formula & symmetry & system & functional & remark & result \\
\hline
OH-passivated 4H-SiC(0001) (one Si–OH bond per topmost Si) & - & reaction Mo(CO)6 → Mo(CO)5* + CO, cell footprint 0.98 nm² & optB88-vdW//r2SCAN+rVV10 & r2SCAN+rVV10 missed its lab check on barriers; on the hexagonally stacked one of this polytype's two terraces & reaction barrier from the adsorbed state 1.43 eV; energy of the transition state with respect to the separated reactants 0.93 eV \\
cyclo-C(CHCH₃)CHCHCHCH_ads at the Ru(0001) surface & - & - & detailed balance with unit sticking on RPBE//rev-vdW-DF2 & the same calculation in rev-vdW-DF2 missed its lab check on binding energies & log10(kd/s⁻¹) for desorption at 200 °C 0.5; log10(kd/s⁻¹) for desorption at 300 °C 3.7; log10(kd/s⁻¹) for desorption at 400 °C 5.9 \\
the reaction Ti(CH3)2Cp2* → Ti(cyclo[CCHCHCHCH])(CH3)2(Cp)* + H* on Si-terminated TiSi(210) (axes b < c < a) & - & - & RPBE//rev-vdW-DF2 & the reactant is unbound in this method, so this means little & barrier height from the adsorbed reactant to the transition state 1.39 eV \\
Cu adatom on Cu(110), 1.5% biaxial tension & - & - & GGA-PBEsol & not checked against measurements & lowest hopping diffusion barrier 0.305 eV; activation energy for adatom hopping in the second easiest direction 1.326 eV; energy barrier for the exchange mechanism with a surface atom 0.410 eV \\
Cu monomer on monolayer WSe₂ & - & - & GGA-PBEsol & the same calculation in r2SCAN+rVV10 missed its lab check on barriers & lowest hopping diffusion barrier 0.265 eV \\
titanium-doped Hf₀.₅Zr₀.₅O₂, monoclinic P21/c polymorph, 6.25% cation-site doping & - & in-plane cell vectors of the polar phase's (001) plane scaled by -1% biaxial strain, own orientation of lowest energy, one special quasi-random Hf₁₅Zr₁₅Ti₂O₆₄ cell & r2SCAN+rVV10 & not checked against measurements & short lattice constant of the pseudocubic cell 4.968 Å; intermediate pseudocubic lattice parameter 5.190 Å; length of the longest pseudocubic cell edge 5.284 Å \\
amorphous 1:3:6 indium-gallium-zinc oxide & - & O atom (bonded to 1 Ga and 2 Zn at 1.83 to 1.92 Å), pristine structure from quench run 1 & HSE06 on r2SCAN geometries & such values missed their lab check; a learned potential made the glass & ¹⁷O quadrupolar coupling constant C_Q 4.60 MHz \\
amorphous indium-gallium oxide (1:5 In:Ga) & - & H atom (of a hydroxyl; nearest O at 0.978 and 2.04 Å; its O has Ga at 2.07 Å (which has 5 O), In at 2.24 Å (6 O), In at 2.26 Å (6 O)) at interstitial H (charge +1; as a hydroxyl; nearest metals In at 2.4 Å, Ga at 2.5 Å, In at 2.6 Å, Ga at 3.0 Å and Ga at 3.4 Å) & LAK on r2SCAN geometries & such values missed their lab check, which had only other elements; a learned potential made the glass & C_Q(²H) 0.258 MHz; quadrupole asymmetry parameter η 0.04 \\
half-monolayer (2×1) phase of O in triply coordinated sites on Mo(110) & - & surface Mo atom (bonded to H, 2 O and 10 Mo, and to As of the adsorbate; 1.0 Å below the adsorbate-free surface's top heavy atom) beside reacted AsH3 (split into AsH (on Mo) and 2 × H (on Mo)), surface coverage 0.89 nm⁻² & RPBE ΔSCF on r2SCAN+rVV10 geometries & its lab check passed, but had no case like this; other products may be lower & Mo 3d5/2 core-electron binding energy (CEBE) from EF on a scale anchored to one measured line 228.31 eV; EB(Mo 3d5/2) − EB(substrate Mo 3d5/2) 0.41 eV \\
amorphous InGaZnO4 (cooled at 3 K/ps) & - & O atom (of a hydroxyl; neighbours Zn at 1.99 Å (which has 4 O), In at 2.32 Å (6 O); H at 0.962 Å; 0.96 Å from the defect) at interstitial H (charge -1; as a hydroxyl; nearest metals Zn at 2.5 Å, Ga at 2.7 Å, Ga at 2.8 Å, Zn at 2.8 Å and In at 2.9 Å) & LAK ΔSCF on r2SCAN geometries & a learned potential made the glass; metals trap two of the electrons, and in HSE06 such forms are almost never as stable as charge +1; without the cell's charged background, about 0.2 eV higher per unit of positive charge & O 1s core-level binding energy shift relative to the O average in the defect-free film 0.38 eV \\
LaTe3 & Cmcm & r2SCAN structure, axes a < c < b & HSE & without dispersion, so weakly bound layers or chains may lie too far apart & ρλ along the a axis at constant λ 14.7 ×10⁻¹⁶ Ω m²; ρλ along the b axis at constant λ 3700 ×10⁻¹⁶ Ω m²; ρλ along the c axis at constant λ 14.7 ×10⁻¹⁶ Ω m²; ρ·λ (constant-MFP model, with ρ taken as 3/Tr σ) 21.9 ×10⁻¹⁶ Ω m² \\
bixbyite O₃Y₂ & - & Cu atom occupying an Y lattice site, lowest-energy structure taken separately for each charge & r²SCAN & its two charges lie on unlike sites or axes; not checked against measurements & acceptor ionization energy (0/1-) 1.33 eV; pressure coefficient of the (0/-1) charge transition level with respect to the valence band edge 57 meV/GPa; pressure coefficient of the depth of the (0/-1) charge transition level below the conduction band edge -30 meV/GPa \\
the aqueous conversion of [Cu(C3H5O3)(H2O)4]⁺ (octahedral, doublet, ligand bound by 1 alcohol OH and 1 carboxyl O, protonated at coordinated alcohol O) to [Cu(C3H5O3)(H2O)2]⁺ (square planar, doublet, ligand bound by 1 alcohol OH and 1 carboxyl O, protonated at coordinated alcohol O) & - & balanced by liquid water; ligand, in any protonation state: L-lactate & ωB97M-V/SMD//B3LYP-D4 with no outer waters & not checked against measurements & Gibbs energy change under standard-state conditions at 25 °C 9.2 kJ mol⁻¹ \\
β-N₄Si₃ & - & P atom occupying a N lattice site, N site surrounded by 3 Si atoms averaging 1.74 Å away, m_tot(q = 0) = 0 μB, m_tot(q = -1) = 1 μB & DD-r2SCAN & one charge is never the lowest (negative U); such values missed their lab check & E_rel (q = 0, from the q = -1 geometry) 2.00 eV; Huang–Rhys factor in charge state 0, starting from the geometry of charge state -1 36; ħΩ (charge 0, 0/-1 configuration coordinate) 52 meV; E_rel (q = -1, from the q = 0 geometry) 1.03 eV; Huang–Rhys factor in charge state -1, starting from the geometry of charge state 0 17; ħΩ (charge -1, 0/-1 configuration coordinate) 54 meV \\
GaN & - & defect pair of a vacant N site and a Sn atom occupying a Ga lattice site, charge 0, atom: Ga with 3 N at 1.95 to 2.07 Å, 1.8 Å from the defect & r²SCAN & the vacancy's electrons may be shared out unevenly & ground-state q_Bader(Ga) 1.08 e; Ga Bader charge variation ΔQ with respect to the perfect lattice -0.53 e \\
O vacancy near the interface of monoclinic HfO₂ with its (001) face on amorphous SiO₂ & - & 0.2 Å into the monoclinic HfO2 from interface 1, total charge 0, reaction: the O vacancy + H2 → 2 H on its cations & r2SCAN+rVV10 & one path at one site in one model; not checked against measurements & Ea (forward) 0.73 eV; reverse activation energy 1.63 eV; reaction energy -0.90 eV \\
polar orthorhombic (Pca21) Hf0.5Zr0.5O2 with Dy on 18.8% of the cation sites and compensating vacancies on 4.69% of the O sites & - & stress-free, one quasi-random Hf13Zr13Dy6O61 cell, single domain, axis 1 the long one and 3 along the polarization as counted from fluorite & GGA-PBEsol & not checked against measurements; the polar phase is strongly distorted; a more distorted form of the stress-free polar phase is lower & elastic stiffness C44 41 GPa; elastic stiffness C55 63 GPa; elastic stiffness C66 73 GPa \\
Pb & No. 225 & four-layer hexagonal inclusion on (111), for the two interfaces together & RPBE on r2SCAN geometries & not checked against measurements & fault energy per unit area 103 mJ/m² \\
a-HfO₂ with a surface OH coverage of 6.7 per nm² & - & reaction C6H13S* + H2O → HexSH + OH* at a full inhibitor layer of hexanethiol (bound by HexSH + OH* → C6H13S* + H2O; 4.2 per nm²), surface cell area 1.19 nm², p = 10 Pa & transition-state theory on rev-vdW-DF2//r2SCAN+rVV10 & r2SCAN+rVV10 missed its lab check on layers' densities and losses; one patch of a glass that a learned potential made & Arrhenius parameter Ea for the rate constant from the adsorbed state at 250 °C 0.84 eV; log10(k/s⁻¹) from the adsorbed state at 250 °C 4.9; lg of the reactive collision probability at the surface at 250 °C -6.7 \\
vacuum-separated Hf₀.₅Zr₀.₅O₂ (111) slab containing 3 cation planes and constructed from the non-centrosymmetric orthorhombic structure (space group Pca2_1) & - & polar direction c, Hf/Zr/Hf/Zr plane sequence, each surface loses 4 O per 45 Å² cell and gains 2 F per O lost & r2SCAN+rVV10 & not checked against measurements; it may have no barrier to the lower form; only metastable & effective coordination number in cation layer 1, counted from the positively polarized surface 6.6; effective coordination number in cation layer 2, counted from the positively polarized surface 6.0; effective coordination number in cation layer 3, counted from the positively polarized surface 6.6 \\
reaction Zn(Me-amd)* → Zn* + Me-amd* on Ir(111) & - & Me-amd: N,N'-dimethylacetamidinate & harmonic transition-state theory on optB88-vdW//rev-vdW-DF2 & the same calculation in rev-vdW-DF2 missed its lab check on barriers; no saddle was found on the path & log10 k_fwd (s⁻¹) at 200 °C 13.0; log10 k_fwd (s⁻¹) at 300 °C 13.1; log10 k_fwd (s⁻¹) at 400 °C 13.1; common logarithm of the rate constant of the back reaction in s⁻¹ per site, at 300 °C and unit coverages 9.8 \\
interstitial O₂ in an amorphous In–Ga–Zn oxide with atomic ratio In:Ga:Zn = 1:2:1 & - & at the edge of a void, where it stays an S = 1 O₂ molecule at net charge 0, neither O attached to a metal atom & HSE06 (relaxed in HSE06) & a learned potential made the glass; not checked against measurements, and a related check on crystals missed; one site in one model & (0/2-) charge transition level below the CBM 0.42 eV; (0/1-) charge transition level below the CBM 0.59 eV; (1-/2-) charge transition level below the CBM 0.25 eV \\
amorphous WO₃ with 4.1 OH/nm² (model of the native oxide on W) & - & reaction MoCl5 → MoCl4* + Cl* at a full inhibitor layer of bis(dimethylamino)dimethylsilane (bound by SiMe2(NMe2)2 + 2 H* → SiC4H13N* + C2H7N; 2.0 per nm²), surface cell area 1.46 nm², p = 10 Pa & transition-state theory on HSE06-D3(BJ)//r2SCAN+rVV10 & not checked against measurements; a product has no bond to the surface, and might desorb; from a constrained structure, not a true saddle; one patch of a glass that a learned potential made; other bonds change too; the product can fall back, so it assumes a further step that takes 1 s; the reference layer relaxed to a lower form; with estimated vibrations & log10(r_net / s⁻¹) per site at 250 °C, competing reactions neglected 0.4; log10(r_net / s⁻¹) per site at 400 °C, competing reactions neglected -2.7; log10(r_net / s⁻¹) per site at 550 °C, competing reactions neglected -4.7 \\
wurtzite-type AlN doped with zinc on 4.17% of the cation sites and oxygen on 4.17% of the anion sites & - & σ = 0, monodomain, single SQS configuration, Al₄₆Zn₂N₄₆O₂ & r2SCAN+rVV10 & - & frozen-ion piezoelectric constant e33 -0.44 C m⁻²; internal-strain part of the piezoelectric stress constant e33 1.93 C m⁻²; unrelaxed-ion elastic constant C33 468 GPa \\
H interstitial in amorphous In-Zn-O (In:Zn = 1:3) & - & EF − E_CBM = 0, Δμ = 0 with respect to ½H₂ & DD-PBE0 & a learned potential made the glass; not checked against measurements & standard deviation of the defect formation energy across sites (q = +1) 0.19 eV \\
In adatom on a free-standing 1H-MoSe₂ monolayer with two neighbouring V_Se2 column vacancies, top and bottom Se missing in each & - & as adsorbed, periodic sheet model with 77 atoms & r2SCAN+rVV10 & - & top filled electronic level, measured from the vacuum level on the side where the atom sits -5.02 eV; lowest unoccupied molecular orbital (LUMO) energy with respect to the vacuum on the atom's side of the sheet -4.57 eV \\
SiCl₄ on the Si-terminated (111) surface of NiSi₂ & - & - & rev-vdW-DF2 & this method missed its lab check & adsorption energy (negative values indicate binding) -0.40 eV; formation energy (gas-phase references: HCl, SiH₄, H₂) -3.56 eV \\
gas-phase reaction e + HfH₃(SH) → SH⁺ + HfH₃ + 2e & - & - & r2SCAN-D4//ωB97X-D3(BJ) & not checked against measurements & thermochemical threshold at 0 K 14.66 eV \\
isolated neutral B–B atom pair & - & lowest electronic state found, head-on collision, vs. center-of-mass energy & scalar-relativistic r2SCAN & not checked against measurements & distance of closest approach at 1 eV 1.135 Å; distance of closest approach at 3 eV 1.082 Å; distance of closest approach at 10 eV 0.954 Å; distance of closest approach at 30 eV 0.730 Å; distance of closest approach at 100 eV 0.466 Å; distance of closest approach at 300 eV 0.2986 Å \\
gaseous SbH2(OiPr) & - & name: dihydrido(isopropoxo)antimony & ωB97M-V//ωB97X-D3(BJ) & - & O 2p contribution to the orbital from which the electron is removed in vertical ionisation 63 %; C 2p contribution to the orbital from which the electron is removed in vertical ionisation 16 %; H 1s contribution to the orbital from which the electron is removed in vertical ionisation 14 %; RMS radius of the orbital vacated by vertical ionization 1.7 Å \\
vacant O site near the boundary between non-crystalline ZrO₂ and non-crystalline Al₂O₃ & - & 0.1 Å into the amorphous Al2O3 from interface 1, total charge 0, reaction: the O vacancy + H2 → 2 H on its cations & RPBE & one path at one site in one model; not checked against measurements & relative energy of the final state (zero: separated neutral site and H₂ gas molecule) -0.89 eV \\
amorphous indium-zinc oxide (1:1 In:Zn) & - & O atom (bonded to 2 In and 2 Zn; 3.34 Å from the defect) at interstitial H (charge -1; as a hydroxyl; nearest metals In at 2.6 Å, Zn at 2.6 Å, In at 2.6 Å, Zn at 2.7 Å and In at 2.9 Å) & LAK on r2SCAN geometries & such values missed their lab check; a learned potential made the glass; it may ionize in a larger cell; metals trap two of the electrons, and in HSE06 such forms are almost never as stable as charge +1 & ¹⁷O quadrupolar coupling constant C_Q 0.99 MHz \\